When delafossite CoCuO₂ (R3̄m, rhombohedral) is calculated with r2SCAN, the theoretical density is 6.56 g cm⁻³, the decomposition energy ΔE_d (compound minus competing phases) is -57 meV per atom and the cohesive energy is 4.69 eV atom⁻¹.
When NOF₃ (P2₁/c, monoclinic) is calculated with r²SCAN+rVV10, the theoretical density is 2.34 g cm⁻³, the decomposition energy ΔE_d (compound minus competing phases) is -133 meV per atom and the cohesive energy is 2.63 eV atom⁻¹.
When TiO₇N₂ (Cmc2₁, orthorhombic) is calculated with r²SCAN+rVV10, the theoretical density is 2.60 g cm⁻³, the decomposition energy ΔE_d (compound minus competing phases) is 66 meV per atom and the cohesive energy is 4.57 eV atom⁻¹.
We ran r²SCAN+rVV10 on NaCaSnBrCl4 (P21/c) and found that its theoretical density is 3.17 g cm⁻³, its decomposition energy ΔE_d (compound minus competing phases) is 43 meV per atom and its cohesive energy is 3.63 eV atom⁻¹.
When ordered Hf₀.₅Zr₀.₅N (P4/mmm, tetragonal) is calculated with r2SCAN, the theoretical density is 10.46 g cm⁻³, the decomposition energy ΔE_d (compound minus competing phases) is 64 meV per atom, the cohesive energy is 7.31 eV atom⁻¹ and the electronic density of states at the Fermi level N(E_F) is 0.31 per eV per atom.
We ran r2SCAN on Sn₂AlFe₃ (P6/mmm, hexagonal) and found that its theoretical density is 6.99 g cm⁻³, its decomposition energy ΔE_d (compound minus competing phases) is 141 meV per atom, its cohesive energy is 4.00 eV atom⁻¹ and its electronic density of states at the Fermi level N(E_F) is 0.32 per eV per atom.
We ran r²SCAN+rVV10 on YTe₃ (P2₁/m, monoclinic) and found that its theoretical density is 6.01 g cm⁻³, its decomposition energy ΔE_d (compound minus competing phases) is 132 meV per atom, its cohesive energy is 3.92 eV atom⁻¹ and its electronic density of states at the Fermi level N(E_F) is 0.48 per eV per atom.
We ran r²SCAN+rVV10 on AlIn₃K₄P₄ (Pm, monoclinic) and found that its theoretical density is 3.25 g cm⁻³, its decomposition energy ΔE_d (compound minus competing phases) is 36 meV per atom and its cohesive energy is 3.00 eV atom⁻¹.
We ran r²SCAN+U on V₄BaO₉ (P2/c, monoclinic) and found that its theoretical density is 4.79 g cm⁻³ and its decomposition energy ΔE_d (compound minus competing phases) is 7 meV per atom.
We ran r2SCAN on Na₃LiC₂N₄ (R3̄, rhombohedral) and found that its theoretical density is 1.91 g cm⁻³, its decomposition energy ΔE_d (compound minus competing phases) is 47 meV per atom and its cohesive energy is 4.50 eV atom⁻¹.
We ran PBEsol on SrY5P2S4 (P-3m1) and found that its theoretical density is 4.59 g cm⁻³, its decomposition energy ΔE_d (compound minus competing phases) is 12 meV per atom and its electronic density of states at the Fermi level N(E_F) is 0.32 per eV per atom.
When AuMn₃CsTe₄ (Ima2, orthorhombic) is calculated with r²SCAN+rVV10, the theoretical density is 5.48 g cm⁻³, the decomposition energy ΔE_d (compound minus competing phases) is 23 meV per atom and the cohesive energy is 3.43 eV atom⁻¹.
We ran r²SCAN+D4 on BF₁₃SOC₂ (P1, triclinic) and found that its theoretical density is 2.14 g cm⁻³ and its decomposition energy ΔE_d (compound minus competing phases) is 13 meV per atom.
When AlZn₂Cu (P4mm, tetragonal) is calculated with PBEsol, the theoretical density is 6.70 g cm⁻³, the decomposition energy ΔE_d (compound minus competing phases) is 81 meV per atom and the electronic density of states at the Fermi level N(E_F) is 0.33 per eV per atom.
We ran r2SCAN on CaCo2B6 (Immm) and found that its theoretical density is 4.69 g cm⁻³, its cohesive energy is 5.76 eV atom⁻¹ and its electronic density of states at the Fermi level N(E_F) is 0.198 per eV per atom.
When HgBa₂Ge (Fm3̄m, cubic) is calculated with r2SCAN, the theoretical density is 6.62 g cm⁻³, the decomposition energy ΔE_d (compound minus competing phases) is 15 meV per atom, the cohesive energy is 2.74 eV atom⁻¹ and the electronic density of states at the Fermi level N(E_F) is 0.04 per eV per atom.
We ran r2SCAN on Be₂Ti₅B₈ (Cmmm, orthorhombic) and found that its theoretical density is 4.22 g cm⁻³, its decomposition energy ΔE_d (compound minus competing phases) is 21 meV per atom, its cohesive energy is 6.28 eV atom⁻¹ and its electronic density of states at the Fermi level N(E_F) is 0.20 per eV per atom.
We ran r2SCAN on V₈C₇ (Fm3̄m, cubic) and found that its theoretical density is 5.81 g cm⁻³, its decomposition energy ΔE_d (compound minus competing phases) is 86 meV per atom, its cohesive energy is 6.61 eV atom⁻¹ and its electronic density of states at the Fermi level N(E_F) is 0.52 per eV per atom. Experiment gives V8C7 (cubic, P4332) a density of 5480 kg/m³.
We ran r2SCAN on AlMgLiF₆ (P312, trigonal) and found that its theoretical density is 3.26 g cm⁻³, its decomposition energy ΔE_d (compound minus competing phases) is 10 meV per atom and its cohesive energy is 5.07 eV atom⁻¹.
When BiCa (P6₃/mmc, hexagonal) is calculated with rev-vdW-DF2, the theoretical density is 6.03 g cm⁻³, the decomposition energy ΔE_d (compound minus competing phases) is 17 meV per atom and the electronic density of states at the Fermi level N(E_F) is 0.28 per eV per atom.
We ran r²SCAN+rVV10 on Al₁₁Mn₁₃Cu₄Te₃₂ (P4̄, tetragonal) and found that its theoretical density is 4.94 g cm⁻³, its decomposition energy ΔE_d (compound minus competing phases) is 29 meV per atom, its cohesive energy is 3.53 eV atom⁻¹ and its electronic density of states at the Fermi level N(E_F) is 0.30 per eV per atom.
When Ta7Sb (F4132) is calculated with r2SCAN, the theoretical density is 15.66 g cm⁻³, the decomposition energy ΔE_d (compound minus competing phases) is -23 meV per atom, the cohesive energy is 7.41 eV atom⁻¹ and the electronic density of states at the Fermi level N(E_F) is 0.97 per eV per atom.
We ran r²SCAN+rVV10 on RhAsSe (Pbca, orthorhombic) and found that its theoretical density is 7.98 g cm⁻³, its decomposition energy ΔE_d (compound minus competing phases) is 25 meV per atom and its cohesive energy is 4.53 eV atom⁻¹. Measurements on RhAsSe (pyrite-type derivative) find a density of 8.16 g/cm³ (298 K, X-ray density).
When Hf₂Pb₃O₉F₂ (C2/c, monoclinic) is calculated with r²SCAN+rVV10, the theoretical density is 8.91 g cm⁻³, the decomposition energy ΔE_d (compound minus competing phases) is 68 meV per atom and the cohesive energy is 5.40 eV atom⁻¹.
When NaMoO₆Br (P2₁2₁2, orthorhombic) is calculated with r²SCAN+rVV10, the theoretical density is 4.10 g cm⁻³, the decomposition energy ΔE_d (compound minus competing phases) is 196 meV per atom and the cohesive energy is 4.04 eV atom⁻¹.
We ran vdW-DF-cx on PdNa₂C₂ (P3̄m1, trigonal) and found that its theoretical density is 3.21 g cm⁻³.
We ran r2SCAN on Al₂Mg₂B₆O (R3̄m, rhombohedral) and found that its theoretical density is 3.13 g cm⁻³, its decomposition energy ΔE_d (compound minus competing phases) is 51 meV per atom, its cohesive energy is 5.22 eV atom⁻¹ and its electronic density of states at the Fermi level N(E_F) is 0.05 per eV per atom.
When Ru₃Ti₃AsP₂ (P6̄2m, hexagonal) is calculated with r²SCAN+rVV10, the theoretical density is 7.67 g cm⁻³, the decomposition energy ΔE_d (compound minus competing phases) is 32 meV per atom, the cohesive energy is 5.99 eV atom⁻¹ and the electronic density of states at the Fermi level N(E_F) is 0.71 per eV per atom.
We ran r2SCAN on ZrMgSb (I4/mmm, tetragonal) and found that its theoretical density is 5.59 g cm⁻³, its decomposition energy ΔE_d (compound minus competing phases) is 49 meV per atom, its cohesive energy is 3.90 eV atom⁻¹ and its electronic density of states at the Fermi level N(E_F) is 0.47 per eV per atom.
We ran r2SCAN on BePtGe (F4̄3m, cubic) and found that its theoretical density is 10.00 g cm⁻³, its decomposition energy ΔE_d (compound minus competing phases) is 163 meV per atom, its cohesive energy is 4.79 eV atom⁻¹ and its electronic density of states at the Fermi level N(E_F) is 0.37 per eV per atom.
When SrGeSi₄ (P3̄m1, trigonal) is calculated with r2SCAN, the theoretical density is 3.38 g cm⁻³, the decomposition energy ΔE_d (compound minus competing phases) is 42 meV per atom, the cohesive energy is 4.26 eV atom⁻¹ and the electronic density of states at the Fermi level N(E_F) is 0.05 per eV per atom.
When ScMgNiIn (F-43m) is calculated with HSE06, the theoretical density is 5.81 g cm⁻³.